RuRh3In4 (space group P4/mmm), 99Ru Mössbauer spectrum
functional: r²SCAN
ruthenium isomer shift referenced to metallic ruthenium: -0.80 mm/s
nuclear quadrupole coupling constant of ruthenium: 0.23 mm/s
Vzz(Ru): 2.97 ×10²¹ V/m²
EFG asymmetry parameter η at the Ru site: 0.00

RuGdCa₂O₆ (space group Pc), Ru-99 Mossbauer data
functional: r²SCAN
ruthenium isomer shift referenced to metallic ruthenium: 0.07 mm/s
nuclear quadrupole coupling constant of ruthenium: -0.18 mm/s
Vzz(Ru): -2.38 ×10²¹ V/m²
EFG asymmetry parameter η at the Ru site: 0.52

Ba3Ru2O7 (space group I4/mmm), 99Ru Mössbauer spectrum
functional: r²SCAN
ruthenium isomer shift referenced to metallic ruthenium: -0.38 mm/s
nuclear quadrupole coupling constant of ruthenium: -0.18 mm/s
Vzz(Ru): -2.36 ×10²¹ V/m²
EFG asymmetry parameter η at the Ru site: 0.00

RuRb₂Cl₄F₂ (space group C2/m), Ru-99 Mossbauer data
functional: r²SCAN+rVV10
ruthenium isomer shift referenced to metallic ruthenium: -0.30 mm/s
nuclear quadrupole coupling constant of ruthenium: 1.27 mm/s
Vzz(Ru): 16.5 ×10²¹ V/m²
EFG asymmetry parameter η at the Ru site: 0.06

TaRu₂Ge (space group I4/mmm), Ru-99 Mossbauer data
functional: r²SCAN
ruthenium isomer shift referenced to metallic ruthenium: -0.47 mm/s
nuclear quadrupole coupling constant of ruthenium: -0.01 mm/s
Vzz(Ru): -0.074 ×10²¹ V/m²
EFG asymmetry parameter η at the Ru site: 0.00

RuTa₂Ti (space group I4/mmm), Ru-99 Mossbauer data
functional: r²SCAN
ruthenium isomer shift referenced to metallic ruthenium: -0.01 mm/s
nuclear quadrupole coupling constant of ruthenium: -0.34 mm/s
Vzz(Ru): -4.43 ×10²¹ V/m²
EFG asymmetry parameter η at the Ru site: 0.00

Ru₄Ca₃Si₄ (space group I4̄3m), Ru-99 Mossbauer data
functional: r²SCAN
ruthenium isomer shift referenced to metallic ruthenium: -0.26 mm/s
nuclear quadrupole coupling constant of ruthenium: -0.41 mm/s
Vzz(Ru): -5.34 ×10²¹ V/m²
EFG asymmetry parameter η at the Ru site: 0.00

Sn₂RuSc₂ (space group C2/m), Ru-99 Mossbauer data
functional: r²SCAN
ruthenium isomer shift referenced to metallic ruthenium: -0.28 mm/s
nuclear quadrupole coupling constant of ruthenium: 0.50 mm/s
Vzz(Ru): 6.44 ×10²¹ V/m²
EFG asymmetry parameter η at the Ru site: 0.00

Ru₂VSc (space group P4/mmm), Ru-99 Mossbauer data
functional: r²SCAN
ruthenium isomer shift referenced to metallic ruthenium: 0.00 mm/s
nuclear quadrupole coupling constant of ruthenium: 0.14 mm/s
Vzz(Ru): 1.86 ×10²¹ V/m²
EFG asymmetry parameter η at the Ru site: 0.00

RuU₃Na₄N₈ (space group R3̄m), Ru-99 Mossbauer data
functional: r²SCAN
ruthenium isomer shift referenced to metallic ruthenium: -0.83 mm/s
nuclear quadrupole coupling constant of ruthenium: -1.13 mm/s
Vzz(Ru): -14.6 ×10²¹ V/m²
EFG asymmetry parameter η at the Ru site: 0.00

Ru₄GdB₄ (space group I4₁/acd), Ru-99 Mossbauer data
functional: r²SCAN
ruthenium isomer shift referenced to metallic ruthenium: -0.22 mm/s
nuclear quadrupole coupling constant of ruthenium: -0.44 mm/s
Vzz(Ru): -5.66 ×10²¹ V/m²
EFG asymmetry parameter η at the Ru site: 0.82

RuNiSr₂O₆ (space group Fm3̄m), Ru-99 Mossbauer data
functional: r²SCAN
ruthenium isomer shift referenced to metallic ruthenium: 0.26 mm/s
nuclear quadrupole coupling constant of ruthenium: 0.00 mm/s

RuNa₃KO₅ (space group C2/m), Ru-99 Mossbauer data
functional: r²SCAN
ruthenium isomer shift referenced to metallic ruthenium: 0.37 mm/s
nuclear quadrupole coupling constant of ruthenium: -2.25 mm/s
Vzz(Ru): -29.1 ×10²¹ V/m²
EFG asymmetry parameter η at the Ru site: 0.06

RuMoWV (space group F4̄3m), Ru-99 Mossbauer data
functional: r²SCAN
ruthenium isomer shift referenced to metallic ruthenium: 0.08 mm/s
nuclear quadrupole coupling constant of ruthenium: 0.00 mm/s

RuV₃Hf₂ (space group P6₃/mmc), Ru-99 Mossbauer data
functional: r²SCAN
ruthenium isomer shift referenced to metallic ruthenium: 0.33 mm/s
nuclear quadrupole coupling constant of ruthenium: 0.90 mm/s
Vzz(Ru): 11.6 ×10²¹ V/m²
EFG asymmetry parameter η at the Ru site: 0.00

RuMo₃V₄ (space group Pmmm), Ru-99 Mossbauer data
functional: r²SCAN
ruthenium isomer shift referenced to metallic ruthenium: 0.12 mm/s
nuclear quadrupole coupling constant of ruthenium: 0.47 mm/s
Vzz(Ru): 6.00 ×10²¹ V/m²
EFG asymmetry parameter η at the Ru site: 0.28

Zn₄RuTi (space group F4̄3m), Ru-99 Mossbauer data
functional: r²SCAN
ruthenium isomer shift referenced to metallic ruthenium: -0.60 mm/s
nuclear quadrupole coupling constant of ruthenium: 0.00 mm/s

RuHgF₆ (space group P1̄), Ru-99 Mossbauer data
functional: r²SCAN
ruthenium isomer shift referenced to metallic ruthenium: -0.33 mm/s
nuclear quadrupole coupling constant of ruthenium: 1.53 mm/s
Vzz(Ru): 19.8 ×10²¹ V/m²
EFG asymmetry parameter η at the Ru site: 0.12

Ir₅RuV₂ (space group Pbam), Ru-99 Mossbauer data
functional: r²SCAN
ruthenium isomer shift referenced to metallic ruthenium: -0.05 mm/s
nuclear quadrupole coupling constant of ruthenium: -0.14 mm/s
Vzz(Ru): -1.83 ×10²¹ V/m²
EFG asymmetry parameter η at the Ru site: 0.22

Ba3Ru2O9 (space group R-3c), 99Ru Mössbauer spectrum
functional: r²SCAN
ruthenium isomer shift referenced to metallic ruthenium: 0.30 mm/s
nuclear quadrupole coupling constant of ruthenium: 0.22 mm/s
Vzz(Ru): 2.79 ×10²¹ V/m²
EFG asymmetry parameter η at the Ru site: 0.00

Sr6Mn2RuO12 (space group C2/m), 99Ru Mössbauer spectrum
functional: r²SCAN
ruthenium isomer shift referenced to metallic ruthenium: 0.06 mm/s
nuclear quadrupole coupling constant of ruthenium: 0.04 mm/s
Vzz(Ru): 0.49 ×10²¹ V/m²
EFG asymmetry parameter η at the Ru site: 0.15

RuFe₂MgC (space group P4/mmm), Ru-99 Mossbauer data
functional: r²SCAN
ruthenium isomer shift referenced to metallic ruthenium: -0.32 mm/s
nuclear quadrupole coupling constant of ruthenium: -0.77 mm/s
Vzz(Ru): -9.98 ×10²¹ V/m²
EFG asymmetry parameter η at the Ru site: 0.29

Ga₂Ru₂Y₂C (space group C2/m), Ru-99 Mossbauer data
functional: r²SCAN
ruthenium isomer shift referenced to metallic ruthenium: -0.13 mm/s
nuclear quadrupole coupling constant of ruthenium: -0.05 mm/s
Vzz(Ru): -0.65 ×10²¹ V/m²
EFG asymmetry parameter η at the Ru site: 0.53

CoNi4Ru (space group C2/m), 99Ru Mössbauer spectrum
functional: r²SCAN
ruthenium isomer shift referenced to metallic ruthenium: -0.06 mm/s
nuclear quadrupole coupling constant of ruthenium: -0.04 mm/s
Vzz(Ru): -0.50 ×10²¹ V/m²
EFG asymmetry parameter η at the Ru site: 0.94